DFT results

Ba2NiPtO6 [P3m1] was studied in optB88-vdW (remark: doubtful), where its hole eff. mass (directional harmonic avg.) equals 2.406 m₀.